solute oxygen at the asymmetric Σ75 (3 -4 0)/(2 -11 10) interface between two body-centred cubic molybdenum grains misoriented by 52.2° (lowest arrangement found, 2.69 solute atoms per nm²) was studied in RPBE (remark: not checked against measurements; the solute changed the boundary's structure), where its segregation energy from its most stable site in bulk Mo, mean per solute atom (negative if bound) equals -2.58 eV.